SrCaNi4Sn2 (space group P-6m2, hexagonal), neutral Ca vacancy defect (Vac(Ca)), 32-atom cell by r2SCAN meta-GGA → density of states N(E) averaged over approximately EF ± 0.4 eV 0.648 states/eV per atom
Zn5SeTe4 (space group Cm, monoclinic) by r2SCAN meta-GGA → CBM effective mass 0.12 m_e
Ti5GeSb2 (space group I4/mcm), (101) surface, 11.5 Å film by HSE06 hybrid DFT → density of states N(E) averaged over approximately EF ± 0.2 eV 0.588 states/eV per atom
Y2Ni3B6 (space group Cmmm, orthorhombic) by MS-PBEl (remark: doubtful: it includes the strain energy of another functional's geometry) → formation energy per atom -0.57 eV atom⁻¹
Sr2CdBiSb (space group Cmc21, orthorhombic) by HSE06 hybrid DFT → crystal density 5.919 g cm⁻³, mean distance to the closest neighbouring atom 3.114 Å, cell parameter a 4.835 Å, b 18.28 Å, unit-cell edge length c 7.851 Å, avg. distance from Sb to its 2 NNs 3.023 Å
Sc4Mn4Pb3Si (space group I4mm) by DFT (PBEsol) → bulk modulus B0 93 GPa
(100) Ta5Pt surface (space group C2/m, monoclinic), 4.8 Å film by HSE06 hybrid DFT → electron work function 3.59 eV
LiRuO3 (space group R3c), (11-20) surface, 5.0 Å film by r2SCAN meta-GGA (remark: doubtful: it includes the strain energy of another functional's geometry) → surface energy 1.25 J m⁻²
Zr5Pb3O (space group P63/mcm, hexagonal), neutral Zr vacancy defect (Vac(Zr)) (17-fold site), 36-atom cell, from the pure elements by SevenNet-0 (machine-learned potential) → defect formation energy 1.13 eV
Y3Sc2InN6 (space group Cmmm), (010) surface, 21.3 Å film by GAM → VBM depth below vacuum 3.39 eV
Ag2CuSiS4 (space group I-4, tetragonal) by r2SCAN+rVV10 (remark: doubtful: the average over energy may be far from the value at the Fermi level itself, and can even change the other way) → density of states N(E) averaged over approximately EF ± 0.4 eV 0.564 states/eV per atom
CrMnAl2 (space group P4mm, tetragonal) by r2SCAN+rVV10 → density of states N(E) averaged over approximately EF ± 0.2 eV 0.357 states/eV per atom, average electron speed at the Fermi level 3.044 10⁵ m/s
(110) Sr3CaZn2 surface (space group P4/mmm, tetragonal), 10.9 Å film by HSE12s → theoretical band-gap energy 0.00 eV
ZrCoNiIn (space group F-43m, cubic) by DFT-LDA → density of states N(E) averaged over approximately EF ± 0.4 eV 0.842 states/eV per atom, degree of spin polarisation around EF -5.05 %, largest single-site spin moment (m_max) 0.370 Bohr magnetons
Nb2TiC3 (space group C2/m, monoclinic), O-for-C substitution (O(C)) (site 1 of 2), 1 in 18 by r2SCAN meta-GGA → cell parameter a 5.430 Å, b 9.414 Å, unit-cell edge length c 5.436 Å, ⟨dNN⟩ (dopant site, 6-fold coordination) 2.326 Å, ΔV/V (per-atom volumes) 0.135 %
(010) AgCu5 surface (space group Cmmm, orthorhombic), 21.9 Å film by DFT (PBEsol) → electron work function 4.55 eV
TaMo2C2 (space group C2/m, monoclinic) by DFT (PBEsol) → Debye temperature ΘD from the average sound velocity 503.2 K
BaRhIn2, thin (001)-oriented layer, about 8 Å thick, with Mg for the outermost In by DFT-LDA → density of states N(E) averaged over approximately EF ± 0.2 eV 0.575 states/eV per atom
Nb2VSi2 (space group P4/mbm, tetragonal) by r2SCAN+SOC → density of states N(E) averaged over approximately EF ± 0.4 eV 0.613 states/eV per atom
PtPd3Te8 (space group C2/m, monoclinic), neutral Pt-on-Pd antisite (Pt(Pd)) (site 2 of 2), 36-atom cell by r2SCAN meta-GGA → average nearest-neighbor outward relaxation at the defect site -0.021 Å, largest displacement magnitude among host-lattice atoms 0.040 Å
Mn4PSbAs2 (space group Cm, monoclinic) by DFT (PBEsol) → crystal density 7.792 g cm⁻³, mean distance to the closest neighbouring atom 2.335 Å, cell parameter a 10.91 Å, b 6.743 Å, unit-cell edge length c 8.146 Å, cell angle beta (conventional cell) 132.0 degrees
(100) MgPtPd4 surface (space group Cmmm, orthorhombic), 5.9 Å film by HSE06 hybrid DFT (remark: doubtful: it includes the strain energy of another functional's geometry) → surface energy 1.56 J m⁻²
SnSi3C2Ge2 (space group Fmm2), (110) surface, 4.9 Å film by r2SCAN meta-GGA → mean distance to the closest neighbouring atom 1.994 Å, z_max − z_min of the slab's atomic positions 3.605 Å, shortest interatomic distance 1.811 Å
LaPd5P (space group P4/mmm, tetragonal), Se-for-P substitution (Se(P)), 1 in 4 by MACE-MPA-0 (machine-learned potential) → substitution energy E_sub 1.04 eV